DFT results

compound & system & theory & remark & result \\
\hline
amorphous Ga-Zn-O with Ga:Zn = 1:1 & O atom (bonded to 2 Ga and 1 Zn; 2.99 Å from the defect) at an O vacancy holding one H (charge +1; as H on metal; the missing O was bonded to 2 Ga and 2 Zn; nearest metals Ga at 1.8 Å, Ga at 2.1 Å, Zn at 2.4 Å, Zn at 2.4 Å and Zn at 3.5 Å) & HSE06 on r2SCAN geometries & such values missed their lab check; a learned potential made the glass & quadrupole coupling C_Q of ¹⁷O 5.94 MHz \\
amorphous Ga-Zn-O with Ga:Zn = 1:5 & O atom (of a hydroxyl; neighbours Zn at 1.92 Å (which has 4 O), Zn at 1.95 Å (4 O); H at 0.991 Å; 0.99 Å from the defect) at interstitial H (charge +1; as a hydroxyl; nearest metals Zn at 2.5 Å, Zn at 2.5 Å, Zn at 2.6 Å, Zn at 2.8 Å and Zn at 2.9 Å) & HSE06 on r2SCAN geometries & such values missed their lab check; a learned potential made the glass; includes a lasting rearrangement of the glass & quadrupole coupling C_Q of ¹⁷O -5.56 MHz; field-gradient asymmetry η 0.73 \\
amorphous In-Zn-O with In:Zn = 1:2 & O atom (bonded to 1 In and 3 Zn; 3.46 Å from the defect) at interstitial H (charge +1; as a hydroxyl; nearest metals Zn at 2.4 Å, Zn at 2.5 Å, In at 2.7 Å, In at 2.7 Å and Zn at 3.0 Å) & HSE06 on r2SCAN geometries & such values missed their lab check; a learned potential made the glass & quadrupole coupling C_Q of ¹⁷O -1.89 MHz \\
amorphous In-Ga-Zn-O (In:Ga:Zn = 2:1:3) & O atom (bonded to 2 In and 1 Zn; 3.16 Å from the defect) at interstitial H (charge -1; as H on metal; nearest metals Ga at 1.6 Å, Zn at 1.9 Å, Zn at 3.1 Å, In at 3.2 Å and In at 3.3 Å) & r2SCAN meta-GGA & such values missed their lab check; a learned potential made the glass; usually not the lowest form at this charge; includes a lasting rearrangement of the glass & quadrupole coupling C_Q of ¹⁷O 5.08 MHz; field-gradient asymmetry η 0.71 \\
amorphous In-Ga-Zn oxide (In:Ga:Zn = 10:1:1) & O atom (bonded to 4 In; 3.55 Å from the defect) at an O vacancy holding two H (charge 0; as two H on metals; the missing O was bonded to 2 In and 1 Ga; nearest metals In at 1.8 Å, In at 2.1 Å, Ga at 2.9 Å, In at 3.2 Å and In at 3.5 Å) & LAK on r2SCAN geometries & such values missed their lab check; a learned potential made the glass; the sign means little, as η is near 1 & quadrupole coupling C_Q of ¹⁷O 1.16 MHz \\
amorphous In2O3 & O atom (bonded to 4 In; 3.76 Å from the defect) at interstitial H (charge -1; as a hydroxyl; nearest metals In at 2.6 Å, In at 2.7 Å, In at 2.7 Å, In at 2.8 Å and In at 2.9 Å) & r2SCAN meta-GGA & such values missed their lab check; a learned potential made the glass; it may ionize in a larger cell; metals trap two of the electrons, and in HSE06 such forms are almost never as stable as charge +1; includes a lasting rearrangement of the glass & quadrupole coupling C_Q of ¹⁷O 2.75 MHz; field-gradient asymmetry η 0.56 \\
amorphous In-Ga-Zn-O (In:Ga:Zn = 1:4:1) & O atom (bonded to 1 In and 2 Ga at 1.82 to 2.14 Å), defect-free, quenched sample 3 & LAK on r2SCAN geometries & such values missed their lab check; a learned potential made the glass & quadrupole coupling C_Q of ¹⁷O 5.07 MHz \\
amorphous In-Zn-O with In:Zn = 1:1 & O atom (bonded to 2 In and 2 Zn; 2.58 Å from the defect) at an O vacancy (charge +2; the missing O was bonded to 3 In and 1 Zn; nearest metals In at 2.0 Å, Zn at 2.2 Å, In at 2.4 Å, In at 2.5 Å and In at 3.5 Å) & LAK on r2SCAN geometries & such values missed their lab check; a learned potential made the glass & quadrupole coupling C_Q of ¹⁷O 2.54 MHz \\